## gaseous InMe(OMe)⁺, singlet, cation of: methoxo(methyl)indium
ωB97X-D3(BJ) results
zero-point energy E_ZP: 2.129 eV